Relaxed structures from a DFT study of Si2H6 adsorbed on Ir(211) precovered with 12.8 F per nm²

They can include metastable forms and reference structures, such as a clean host or a free molecule. Learned potentials proposed many of the starting structures, and made any amorphous part.

A slab (F14H6Ir72Si2), relaxed in rev-vdW-DF2 with the first 36 atoms held:
94
Lattice="10.5678 0 0 -2.1136 10.3543 0 0 0 27.5" pbc="T T F"
Ir 9.511 0.863 6
Ir 7.397 2.589 6
Ir 5.284 4.314 6
Ir 3.17 6.04 6
Ir 1.057 7.766 6
Ir -1.057 9.492 6
Ir 3.523 0 6.788
Ir 1.409 1.726 6.788
Ir -0.705 3.451 6.788
Ir 7.75 5.177 6.788
Ir 5.636 6.903 6.788
Ir 3.523 8.629 6.788
Ir 5.988 0.863 7.575
Ir 3.875 2.589 7.575
Ir 1.761 4.314 7.575
Ir -0.352 6.04 7.575
Ir 8.102 7.766 7.575
Ir 5.988 9.492 7.575
Ir 0 0 8.363
Ir 8.454 1.726 8.363
Ir 6.341 3.451 8.363
Ir 4.227 5.177 8.363
Ir 2.114 6.903 8.363
Ir 0 8.629 8.363
Ir 2.466 0.863 9.151
Ir 0.352 2.589 9.151
Ir 8.806 4.314 9.151
Ir 6.693 6.04 9.151
Ir 4.579 7.766 9.151
Ir 2.466 9.492 9.151
Ir 7.045 0 9.938
Ir 4.932 1.726 9.938
Ir 2.818 3.451 9.938
Ir 0.705 5.177 9.938
Ir -1.409 6.903 9.938
Ir 7.045 8.629 9.938
Ir 9.495 0.85 10.737
Ir 7.387 2.573 10.73
Ir 5.275 4.297 10.737
Ir 3.173 6.019 10.709
Ir 1.05 7.76 10.68
Ir -1.079 9.492 10.715
Ir 1.4 1.709 11.523
Ir 9.852 3.429 11.515
Ir 7.74 5.171 11.508
Ir 5.624 6.897 11.511
Ir 3.497 8.602 11.516
Ir 1.39 10.332 11.518
Ir 5.963 0.837 12.297
Ir 3.868 2.564 12.279
Ir 1.762 4.314 12.288
Ir -0.345 6.031 12.297
Ir 8.099 7.753 12.296
Ir 5.954 9.48 12.311
Ir 2.093 6.875 13.016
Ir -0.018 8.596 13.016
Ir 0.004 0.029 13.095
Ir 8.459 1.765 13.09
Ir 6.383 3.491 13.052
Ir 4.269 5.216 13.058
Ir 2.477 0.838 13.813
Ir 0.378 2.624 13.813
Ir 8.856 4.375 13.799
Ir 6.733 6.094 13.809
Ir 4.566 7.795 13.827
Ir 2.443 9.457 13.828
Ir 0.786 5.243 14.574
Ir -1.313 6.985 14.568
Ir 7.003 8.576 14.569
Ir 4.83 10.286 14.589
Ir 4.823 1.575 14.693
Ir 2.728 3.344 14.673
F 6.155 3.135 15.099
F 4.01 4.916 15.117
F 8.2 1.476 15.164
F 8.172 10.142 15.189
F 2.079 0.279 15.626
F 4.17 7.335 15.646
F 1.98 8.874 15.615
F 0.004 2.286 15.681
F 8.601 4.084 15.684
F 6.445 5.657 15.656
H 4.771 0.849 16.145
H 2.025 3.126 16.126
F 1.029 5.52 16.432
F -1.183 7.226 16.426
F 6.759 8.252 16.419
F 4.635 10.004 16.472
Si 3.696 2.371 16.713
H 2.885 1.41 17.508
H 6.404 3.725 17.702
H 4.468 5.293 17.724
Si 4.963 3.921 17.999
H 4.633 3.492 19.39

A slab (F14H6Ir72Si2), relaxed in rev-vdW-DF2 with the first 36 atoms held:
94
Lattice="10.5678 0 0 -2.1136 10.3543 0 0 0 27.5" pbc="T T F"
Ir 9.511 0.863 6
Ir 7.397 2.589 6
Ir 5.284 4.314 6
Ir 3.17 6.04 6
Ir 1.057 7.766 6
Ir -1.057 9.492 6
Ir 3.523 0 6.788
Ir 1.409 1.726 6.788
Ir -0.705 3.451 6.788
Ir 7.75 5.177 6.788
Ir 5.636 6.903 6.788
Ir 3.523 8.629 6.788
Ir 5.988 0.863 7.575
Ir 3.875 2.589 7.575
Ir 1.761 4.314 7.575
Ir -0.352 6.04 7.575
Ir 8.102 7.766 7.575
Ir 5.988 9.492 7.575
Ir 0 0 8.363
Ir 8.454 1.726 8.363
Ir 6.341 3.451 8.363
Ir 4.227 5.177 8.363
Ir 2.114 6.903 8.363
Ir 0 8.629 8.363
Ir 2.466 0.863 9.151
Ir 0.352 2.589 9.151
Ir 8.806 4.314 9.151
Ir 6.693 6.04 9.151
Ir 4.579 7.766 9.151
Ir 2.466 9.492 9.151
Ir 7.045 0 9.938
Ir 4.932 1.726 9.938
Ir 2.818 3.451 9.938
Ir 0.705 5.177 9.938
Ir -1.409 6.903 9.938
Ir 7.045 8.629 9.938
Ir 9.494 0.85 10.739
Ir 7.386 2.569 10.732
Ir 5.274 4.3 10.729
Ir 3.152 6.025 10.733
Ir 1.06 7.746 10.709
Ir -1.084 9.485 10.714
Ir 1.396 1.709 11.528
Ir 9.855 3.423 11.518
Ir 7.752 5.156 11.472
Ir 5.611 6.908 11.471
Ir 3.499 8.61 11.524
Ir 1.386 10.333 11.519
Ir 5.969 0.843 12.288
Ir 3.863 2.572 12.272
Ir 1.754 4.296 12.288
Ir -0.361 6.032 12.288
Ir 8.112 7.769 12.274
Ir 5.968 9.483 12.306
Ir 6.363 3.499 13.046
Ir 4.286 5.219 13.049
Ir -0.012 8.606 13.021
Ir 0.012 0.018 13.084
Ir 8.457 1.768 13.095
Ir 2.127 6.913 13.083
Ir 2.48 0.856 13.816
Ir 0.37 2.617 13.831
Ir 8.824 4.379 13.804
Ir 6.74 6.085 13.753
Ir 4.617 7.792 13.824
Ir 2.456 9.502 13.828
Ir 0.66 5.119 14.575
Ir -1.381 6.933 14.556
Ir 6.997 8.525 14.574
Ir 4.854 10.297 14.581
Ir 4.846 1.614 14.674
Ir 2.731 3.342 14.683
F 6.134 3.203 15.13
F 4.026 4.922 15.112
F 8.2 1.495 15.173
F 1.927 6.616 15.178
F 8.186 10.091 15.17
F 2.089 0.308 15.634
F -0.008 2.202 15.675
F 8.4 4.146 15.684
F 4.303 7.335 15.667
F 2.05 9.041 15.656
H 4.797 0.893 16.132
H 2.034 3.166 16.142
F -0.981 7.438 16.321
F 6.8 8.196 16.442
F 0.382 4.871 16.454
F 4.658 10.007 16.462
Si 3.719 2.387 16.703
H 5.537 5.069 17.211
H 2.936 1.438 17.539
Si 5.101 3.86 17.95
H 6.242 2.991 18.357
H 4.256 4.206 19.13

A slab (F14H6Ir72Si2), relaxed in rev-vdW-DF2 with the first 36 atoms held:
94
Lattice="10.5678 0 0 -2.1136 10.3543 0 0 0 27.5" pbc="T T F"
Ir 9.511 0.863 6
Ir 7.397 2.589 6
Ir 5.284 4.314 6
Ir 3.17 6.04 6
Ir 1.057 7.766 6
Ir -1.057 9.492 6
Ir 3.523 0 6.788
Ir 1.409 1.726 6.788
Ir -0.705 3.451 6.788
Ir 7.75 5.177 6.788
Ir 5.636 6.903 6.788
Ir 3.523 8.629 6.788
Ir 5.988 0.863 7.575
Ir 3.875 2.589 7.575
Ir 1.761 4.314 7.575
Ir -0.352 6.04 7.575
Ir 8.102 7.766 7.575
Ir 5.988 9.492 7.575
Ir 0 0 8.363
Ir 8.454 1.726 8.363
Ir 6.341 3.451 8.363
Ir 4.227 5.177 8.363
Ir 2.114 6.903 8.363
Ir 0 8.629 8.363
Ir 2.466 0.863 9.151
Ir 0.352 2.589 9.151
Ir 8.806 4.314 9.151
Ir 6.693 6.04 9.151
Ir 4.579 7.766 9.151
Ir 2.466 9.492 9.151
Ir 7.045 0 9.938
Ir 4.932 1.726 9.938
Ir 2.818 3.451 9.938
Ir 0.705 5.177 9.938
Ir -1.409 6.903 9.938
Ir 7.045 8.629 9.938
Ir 9.493 0.845 10.726
Ir 7.387 2.576 10.735
Ir 5.277 4.294 10.728
Ir 3.164 6.016 10.698
Ir 1.048 7.757 10.677
Ir -1.08 9.483 10.701
Ir 1.396 1.701 11.502
Ir -0.701 3.441 11.492
Ir 7.754 5.17 11.502
Ir 5.61 6.891 11.483
Ir 3.488 8.613 11.498
Ir 1.398 10.321 11.499
Ir 3.901 2.544 12.293
Ir 1.753 4.308 12.29
Ir 8.107 7.761 12.289
Ir 5.936 9.509 12.285
Ir 5.978 0.854 12.382
Ir -0.346 6.048 12.351
Ir 8.498 1.792 13.05
Ir 4.259 5.207 13.038
Ir 2.096 6.879 13.009
Ir -0.02 8.604 13.011
Ir 0.026 0.039 13.053
Ir 6.394 3.51 13.064
Ir 2.472 0.822 13.786
Ir 0.386 2.639 13.797
Ir 6.715 6.08 13.826
Ir 4.545 7.759 13.785
Ir 2.429 9.446 13.806
Ir 8.821 4.361 13.923
Ir 2.77 3.338 14.525
Ir 6.952 8.569 14.522
Ir 4.782 1.618 14.633
Ir 0.887 5.168 14.604
Ir 9.111 7.068 14.6
Ir 4.844 10.171 14.627
F 8.234 1.385 15.119
F 3.982 4.887 15.14
F 8.206 10.076 15.133
F 6.131 3.186 15.169
H 8.604 3.375 15.239
H 6.015 5.829 15.383
F 2.109 0.335 15.614
F 4.147 7.298 15.636
F 2.027 8.951 15.623
F 0.056 2.256 15.677
F 0.331 6.874 15.655
F 5.846 0.69 16.19
F 3.637 2.454 16.225
F 5.914 9.196 16.225
F 1.314 4.637 16.423
F 8.515 7.207 16.455
Si 8.437 4.232 16.675
Si 6.422 5.404 16.886
H 8.289 2.861 17.245
H -0.904 4.901 17.154
H 5.277 4.538 17.26
H 6.412 6.703 17.598

A slab (F14H6Ir72Si2), relaxed in rev-vdW-DF2 with the first 36 atoms held:
94
Lattice="10.5678 0 0 -2.1136 10.3543 0 0 0 27.5" pbc="T T F"
Ir 9.511 0.863 6
Ir 7.397 2.589 6
Ir 5.284 4.314 6
Ir 3.17 6.04 6
Ir 1.057 7.766 6
Ir -1.057 9.492 6
Ir 3.523 0 6.788
Ir 1.409 1.726 6.788
Ir -0.705 3.451 6.788
Ir 7.75 5.177 6.788
Ir 5.636 6.903 6.788
Ir 3.523 8.629 6.788
Ir 5.988 0.863 7.575
Ir 3.875 2.589 7.575
Ir 1.761 4.314 7.575
Ir -0.352 6.04 7.575
Ir 8.102 7.766 7.575
Ir 5.988 9.492 7.575
Ir 0 0 8.363
Ir 8.454 1.726 8.363
Ir 6.341 3.451 8.363
Ir 4.227 5.177 8.363
Ir 2.114 6.903 8.363
Ir 0 8.629 8.363
Ir 2.466 0.863 9.151
Ir 0.352 2.589 9.151
Ir 8.806 4.314 9.151
Ir 6.693 6.04 9.151
Ir 4.579 7.766 9.151
Ir 2.466 9.492 9.151
Ir 7.045 0 9.938
Ir 4.932 1.726 9.938
Ir 2.818 3.451 9.938
Ir 0.705 5.177 9.938
Ir -1.409 6.903 9.938
Ir 7.045 8.629 9.938
Ir 9.489 0.858 10.708
Ir 7.379 2.566 10.741
Ir 5.283 4.291 10.709
Ir 3.166 6.025 10.687
Ir 1.05 7.757 10.676
Ir -1.071 9.484 10.687
Ir 1.393 1.701 11.511
Ir 9.863 3.438 11.51
Ir 7.737 5.175 11.51
Ir 5.615 6.883 11.511
Ir 3.504 8.609 11.502
Ir 1.393 10.333 11.503
Ir 3.868 2.562 12.315
Ir -0.342 6.053 12.283
Ir 5.963 9.48 12.315
Ir 5.983 0.859 12.371
Ir 1.777 4.308 12.352
Ir 8.092 7.78 12.351
Ir 4.225 5.158 13.035
Ir 2.116 6.886 13.01
Ir -0.017 8.628 13.009
Ir 8.436 10.349 13.034
Ir 8.513 1.783 13.067
Ir 6.385 3.52 13.069
Ir 2.442 0.821 13.798
Ir 0.385 2.588 13.806
Ir 8.858 4.377 13.784
Ir 6.686 6.073 13.806
Ir 4.543 7.735 13.797
Ir 2.425 9.443 13.801
Ir 4.797 1.609 14.626
Ir 2.914 3.451 14.587
Ir 0.731 5.314 14.582
Ir -1.28 6.956 14.582
Ir 7.026 8.723 14.586
Ir 4.843 10.202 14.619
F 8.22 1.449 15.112
F 6.119 3.164 15.116
F 2.005 0.338 15.613
F 8.575 4.029 15.649
F 4.157 7.21 15.614
F 1.968 8.881 15.597
F 0.146 2.3 15.694
F 6.454 5.784 15.694
F 2.255 4.913 15.92
F 8.591 8.371 15.92
F 5.817 0.657 16.193
F -0.305 6.097 16.228
F 3.667 2.548 16.252
F 6.003 9.268 16.258
H 8.005 1.548 17.758
H 3.813 8.725 17.987
H 4.782 0.32 18.94
Si 7.957 0.686 18.973
H 7.009 10.11 18.996
Si 3.841 9.76 19.057
H 7.974 1.541 20.197
H 3.827 9.102 20.399

A slab (F14H6Ir72Si2), relaxed in rev-vdW-DF2 with the first 36 atoms held:
94
Lattice="10.5678 0 0 -2.1136 10.3543 0 0 0 27.5" pbc="T T F"
Ir 9.511 0.863 6
Ir 7.397 2.589 6
Ir 5.284 4.314 6
Ir 3.17 6.04 6
Ir 1.057 7.766 6
Ir -1.057 9.492 6
Ir 3.523 0 6.788
Ir 1.409 1.726 6.788
Ir -0.705 3.451 6.788
Ir 7.75 5.177 6.788
Ir 5.636 6.903 6.788
Ir 3.523 8.629 6.788
Ir 5.988 0.863 7.575
Ir 3.875 2.589 7.575
Ir 1.761 4.314 7.575
Ir -0.352 6.04 7.575
Ir 8.102 7.766 7.575
Ir 5.988 9.492 7.575
Ir 0 0 8.363
Ir 8.454 1.726 8.363
Ir 6.341 3.451 8.363
Ir 4.227 5.177 8.363
Ir 2.114 6.903 8.363
Ir 0 8.629 8.363
Ir 2.466 0.863 9.151
Ir 0.352 2.589 9.151
Ir 8.806 4.314 9.151
Ir 6.693 6.04 9.151
Ir 4.579 7.766 9.151
Ir 2.466 9.492 9.151
Ir 7.045 0 9.938
Ir 4.932 1.726 9.938
Ir 2.818 3.451 9.938
Ir 0.705 5.177 9.938
Ir -1.409 6.903 9.938
Ir 7.045 8.629 9.938
Ir 9.5 0.844 10.735
Ir 7.386 2.567 10.734
Ir 5.284 4.287 10.708
Ir 3.165 6.024 10.692
Ir 1.046 7.76 10.676
Ir -1.081 9.488 10.707
Ir 1.399 1.709 11.521
Ir -0.7 3.434 11.509
Ir 7.734 5.166 11.506
Ir 5.616 6.883 11.503
Ir 3.502 8.601 11.506
Ir 1.395 10.325 11.504
Ir 3.877 2.568 12.31
Ir -0.342 6.039 12.261
Ir 8.074 7.773 12.31
Ir 5.951 9.492 12.313
Ir 5.99 0.837 12.351
Ir 1.787 4.324 12.375
Ir 4.235 5.156 13.032
Ir 2.096 6.89 13.002
Ir -0.024 8.62 13.025
Ir 0.035 0.042 13.082
Ir 8.513 1.788 13.068
Ir 6.383 3.496 13.057
Ir 2.491 0.834 13.803
Ir 0.405 2.639 13.814
Ir 8.845 4.367 13.785
Ir 6.688 6.073 13.806
Ir 4.557 7.725 13.808
Ir 2.437 9.43 13.808
Ir -1.409 6.981 14.518
Ir 4.848 1.619 14.591
Ir 2.974 3.436 14.606
Ir 0.673 5.366 14.579
Ir 7.012 8.519 14.595
Ir 4.804 10.18 14.644
F 8.218 1.409 15.096
F 6.164 3.152 15.113
F 8.235 10.073 15.175
F 4.116 7.161 15.601
F 1.97 8.869 15.599
F 2.163 0.421 15.654
F 0.174 2.364 15.699
F 8.613 4.053 15.667
F 6.398 5.678 15.673
F 2.18 4.858 15.905
F 5.793 0.667 16.214
F -0.324 6.341 16.185
F 5.912 9.193 16.203
F 3.692 2.667 16.298
H 7.949 7.647 18.104
H 0.656 8.92 18.765
H 9.227 5.876 19.183
Si 8.614 7.222 19.378
Si -0.278 8.793 19.923
H -0.913 10.113 20.208
H 7.595 7.16 20.465
H 0.469 8.327 21.128

A slab (F14Ir72), relaxed in rev-vdW-DF2 with the first 36 atoms held:
86
Lattice="10.5678 0 0 -2.1136 10.3543 0 0 0 27.5" pbc="T T F"
Ir 9.511 0.863 6
Ir 7.397 2.589 6
Ir 5.284 4.314 6
Ir 3.17 6.04 6
Ir 1.057 7.766 6
Ir -1.057 9.492 6
Ir 3.523 0 6.788
Ir 1.409 1.726 6.788
Ir -0.705 3.451 6.788
Ir 7.75 5.177 6.788
Ir 5.636 6.903 6.788
Ir 3.523 8.629 6.788
Ir 5.988 0.863 7.575
Ir 3.875 2.589 7.575
Ir 1.761 4.314 7.575
Ir -0.352 6.04 7.575
Ir 8.102 7.766 7.575
Ir 5.988 9.492 7.575
Ir 0 0 8.363
Ir 8.454 1.726 8.363
Ir 6.341 3.451 8.363
Ir 4.227 5.177 8.363
Ir 2.114 6.903 8.363
Ir 0 8.629 8.363
Ir 2.466 0.863 9.151
Ir 0.352 2.589 9.151
Ir 8.806 4.314 9.151
Ir 6.693 6.04 9.151
Ir 4.579 7.766 9.151
Ir 2.466 9.492 9.151
Ir 7.045 0 9.938
Ir 4.932 1.726 9.938
Ir 2.818 3.451 9.938
Ir 0.705 5.177 9.938
Ir -1.409 6.903 9.938
Ir 7.045 8.629 9.938
Ir 9.493 0.843 10.732
Ir 7.385 2.567 10.731
Ir 5.267 4.295 10.724
Ir 3.164 6.016 10.705
Ir 1.043 7.748 10.688
Ir -1.087 9.476 10.713
Ir 7.748 5.171 11.447
Ir 1.399 1.702 11.508
Ir -0.693 3.435 11.482
Ir 5.6 6.893 11.475
Ir 3.488 8.617 11.505
Ir 1.4 10.324 11.504
Ir 3.896 2.547 12.291
Ir 1.75 4.313 12.303
Ir -0.334 6.061 12.337
Ir 8.114 7.784 12.302
Ir 5.944 9.501 12.292
Ir 5.985 0.856 12.382
Ir 2.101 6.879 13.02
Ir -0.017 8.61 13.024
Ir 0.027 0.045 13.061
Ir 8.497 1.808 13.067
Ir 6.401 3.523 13.067
Ir 4.259 5.204 13.052
Ir 6.74 6.07 13.748
Ir 2.482 0.835 13.796
Ir 0.378 2.653 13.808
Ir 8.812 4.365 13.764
Ir 4.543 7.752 13.793
Ir 2.438 9.457 13.811
Ir 2.779 3.363 14.539
Ir 6.933 8.504 14.545
Ir 4.805 1.651 14.634
Ir 0.83 5.171 14.619
Ir 9.071 6.957 14.619
Ir 4.872 10.185 14.629
F 8.21 1.472 15.11
F 6.155 3.229 15.141
F 4.06 4.881 15.145
F 8.208 10.028 15.118
F 2.109 0.345 15.616
F 0.333 6.945 15.619
F 4.149 7.295 15.626
F 2.043 8.975 15.627
F 0.015 2.242 15.652
F 5.858 0.707 16.169
F 3.628 2.476 16.216
F 5.919 9.21 16.216
F 1.041 4.644 16.443
F 8.471 6.795 16.436
